- Ta (Im-3m): WC density of states within about 0.4 eV of the Fermi level 1.360 states/eV per atom
- Fe2Ga2Si (C2/m): PBEsol (remark: doubtful: two programs disagree under PBEsol) density of states within about 0.4 eV of the Fermi level 0.962 states/eV per atom
- Ru2LaP2 (Fmmm, No. 69): HSE12s density of states within about 0.4 eV of the Fermi level 0.376 states/eV per atom, highest zone-centre vibration of the computed cell 416.1 cm⁻¹
- SnGeSi4 (P3m1, No. 156): SCAN+rVV10 density of states within about 0.4 eV of the Fermi level 0.071 states/eV per atom
- NiPtCa2N (P4/mmm, No. 123): r2SCAN density of states within about 0.4 eV of the Fermi level 0.360 states/eV per atom
- CoPb2 (I4/mcm): r2SCAN density of states within about 0.4 eV of the Fermi level 0.849 states/eV per atom, highest zone-centre vibration of the computed cell 144.9 cm⁻¹
- Co3Ru2 (C2/m, No. 12): PBEsol density of states within about 0.4 eV of the Fermi level 1.276 states/eV per atom, spin polarisation near the Fermi level -29.72 %, largest spin moment on one atom 1.723 μB
- PtPdSr2As2 (Pc, No. 7): rev-vdW-DF2 density of states within about 0.4 eV of the Fermi level 0.421 states/eV per atom
- PtB (platinum monoboride) (I4/mmm, No. 139): HISS+SOC density of states within about 0.4 eV of the Fermi level 0.073 states/eV per atom
- TaInSe4 (P2/c, No. 13): mBEEF density of states within about 0.4 eV of the Fermi level 0.132 states/eV per atom
- L12 Ir3Hf: HSE12s density of states within about 0.4 eV of the Fermi level 0.510 states/eV per atom, highest zone-centre vibration of the computed cell 212.4 cm⁻¹
- HfZrRu2Sb2 (P-4m2): HSEsol density of states within about 0.4 eV of the Fermi level 0.897 states/eV per atom, highest zone-centre vibration of the computed cell 212.6 cm⁻¹
- Pb6S5 (C2/m, No. 12): MS-B86bl density of states within about 0.4 eV of the Fermi level 0.152 states/eV per atom
- Hf3Zr3AuSn (R3): r2SCAN density of states within about 0.4 eV of the Fermi level 0.782 states/eV per atom, highest zone-centre vibration of the computed cell 247.3 cm⁻¹, energy of mixing from Zr6AuSn and Hf6AuSn in the Pm-3 structure 4.926 meV/atom
- CuAuHg2 (P4/mmm, No. 123): WC density of states within about 0.4 eV of the Fermi level 0.300 states/eV per atom
- Sn3Si4C3 (Cm): r2SCAN density of states within about 0.4 eV of the Fermi level 0.168 states/eV per atom
- Pb5SnPt6 (R32, No. 155), -2.25% biaxial strain in the (0001) plane, other dimensions held: rev-vdW-DF2 density of states within about 0.4 eV of the Fermi level 0.457 states/eV per atom, energy relative to the unstrained cell 15.28 meV/atom, mean in-plane stress, positive in tension -5.185 GPa
- LaNiMnGe2 (F222): r2SCAN density of states within about 0.4 eV of the Fermi level 0.424 states/eV per atom, spin polarisation near the Fermi level 7.43 %, highest zone-centre vibration of the computed cell 263.6 cm⁻¹, largest spin moment on one atom 3.773 μB
- Sn2NbBa3O9 (P-3m1, No. 164): SCAN density of states within about 0.4 eV of the Fermi level 0.244 states/eV per atom
- SiC2P4 (Pn-3m): r2SCAN density of states within about 0.4 eV of the Fermi level 0.537 states/eV per atom
- Ti2LiC (Cm, No. 8): r2SCAN density of states within about 0.4 eV of the Fermi level 0.760 states/eV per atom
- GaIn5Rh4Ru2 (I4mm, No. 107), +3% uniaxial strain along [110]: PBEsol density of states within about 0.4 eV of the Fermi level 0.449 states/eV per atom, energy relative to the unstrained cell 5.860 meV/atom, uniaxial stress, positive in tension 3.756 GPa
- Zr2W2S7Se (P3m1, No. 156), on the lattice of W2Mo2S7Se: TM density of states within about 0.4 eV of the Fermi level 0.327 states/eV per atom
- Pt4S3Se5 (P3m1, No. 156), +2% biaxial strain in the (0001) plane: LDA density of states within about 0.4 eV of the Fermi level 0.265 states/eV per atom
- SnZr2 (P4/nmm, No. 129): r2SCAN density of states within about 0.4 eV of the Fermi level 0.774 states/eV per atom, highest zone-centre vibration of the computed cell 241.5 cm⁻¹
- Ni4Pt4FeMn (P2/m, No. 10): r2SCAN+rVV10 (remark: not the ground state) density of states within about 0.4 eV of the Fermi level 0.906 states/eV per atom, spin polarisation near the Fermi level -46.60 %, largest spin moment on one atom 3.649 μB, energy of mixing from FePt2Ni2 and MnPt2Ni2 in the R-3m structure -1.905 meV/atom
- Au4Nb (I4/m, No. 87): r2SCAN+SOC density of states within about 0.4 eV of the Fermi level 0.695 states/eV per atom
- Cd2Ca7SrBa2 (I4mm, No. 107): r2SCAN density of states within about 0.4 eV of the Fermi level 1.052 states/eV per atom
- In2SrBaN2 (Imma, No. 74): LDA density of states within about 0.4 eV of the Fermi level 0.211 states/eV per atom
- In3NSb2 (P3m1): LDA density of states within about 0.4 eV of the Fermi level 0.192 states/eV per atom
- GaTaB (P21/m, No. 11): SCAN density of states within about 0.4 eV of the Fermi level 0.335 states/eV per atom
- Ti2Ba3S7 (I4/mmm, No. 139), at 1 GPa: optB88-vdW density of states within about 0.4 eV of the Fermi level 0.240 states/eV per atom